First-principles data

r2SCAN + SOC gives holes in MgCd2S3 (Cmc21) a Seebeck coefficient at 900 K and a carrier concentration of 1e+18 cm⁻³ of 770 uV/K, a Seebeck coefficient at 900 K and a carrier concentration of 1e+19 cm⁻³ of 572 uV/K, a Seebeck coefficient at 900 K and a carrier concentration of 1e+20 cm⁻³ of 375 uV/K and a Seebeck coefficient at 900 K and a carrier concentration of 1e+21 cm⁻³ of 185 uV/K.

PBEsol+U predicts that LuVO<sub>3</sub> perovskite has an electronic dielectric constant of 6.15, an ionic dielectric constant ε<sub>ion</sub> of 12.5, an optical refractive index of 2.48, a birefringence Δn of 0.146, a below-bandgap Fresnel reflectance of 0.181 and an electronic polarizability α<sub>e</sub> of 8.16 Å³ per formula unit.

r2SCAN+U gives Ge1 Mn1 O5 Sn1 (C2/c, No. 15) (remark: has imaginary modes; without LO-TO splitting) a highest Γ-point phonon frequency of 836 cm^-1.

r2SCAN meta-GGA predicts that Ge1 O5 Sn3 (P2<sub>1</sub>, No. 4) (remark: without LO-TO splitting) has a highest Γ-point phonon frequency of 757 cm^-1.